Calculated properties

Compound & Case & Theory & Remark & Arrhenius activation energy for molecular desorption (250 °C) [eV] & log10 of the first-order rate constant for molecular desorption in s⁻¹ at 150 °C & log10 of the first-order rate constant for molecular desorption in s⁻¹ at 250 °C & log10 of the first-order rate constant for molecular desorption in s⁻¹ at 350 °C \\
\hline
bare TiN(100) surface & 1-hexene adsorbed, 1.16 nm² cell & transition-state theory on rev-vdW-DF2//r2SCAN+rVV10 & not checked against measurements; crowded by its periodic images & 0.61 & 10.3 & 11.7 & 12.6 \\